1. the gas-phase insertion TiCl4 + SiCl2 → Ti(SiCl3)Cl3: ωB97X-D3(BJ) Hirshfeld atomic charge q(Ti) in the product 0.35 e, Hirshfeld atomic charge q(Si) in the product 0.21 e
2. CH3CH(CH3)NCCHN(a) → CH3C(CH3)NCCHN(a) + H(a) on CoAl(110)-Al/Co: r2SCAN+rVV10//rev-vdW-DF2 (remark: the same calculation in rev-vdW-DF2 missed its lab check; the energy of spin polarization is rev-vdW-DF2's; the slab's lower magnetic state isn't used) energy barrier for the surface reaction from the adsorbed initial state 0.88 eV
3. thermal ALD of Rh on Rh(111) from Rh(MeCp)(chd), then H2O, doses: 10 Pa for 2 s then 100 Pa for 10 s, with 5 s purges, chd: 1,3-cyclohexadiene: a mean-field microkinetic model on rev-vdW-DF2 (worse than guessing on published processes) (remark: this model missed its lab check; the model has no sink for the precursor's carbon, so any that stays limits growth; self-limited growth) net Rh growth per cycle at 400 °C 1.9 atoms/nm²
4. a-HfO2 slab with 6.7 surface OH per nm², reaction O-[C4H12NSi]* + HfI4 → O-HfI3* + [C4H12NSi]I at a full inhibitor layer of bis(dimethylamino)dimethylsilane (bound by SiMe2(NMe2)2 + H* → SiC4H12N* + C2H7N; 1.7 per nm²), less one molecule per cell,, 1.19 nm² slab cell, gas phase at 10 Pa: transition-state theory on rev-vdW-DF2//r2SCAN+rVV10 (remark: not checked against measurements; one patch of a glass that a learned potential made; with estimated vibrations) base-10 logarithm of the per-site net rate in s⁻¹ at 150 °C, assuming no competing reactions -7.1, base-10 logarithm of the per-site net rate in s⁻¹ at 250 °C, assuming no competing reactions -6.2, base-10 logarithm of the per-site net rate in s⁻¹ at 350 °C, assuming no competing reactions -5.6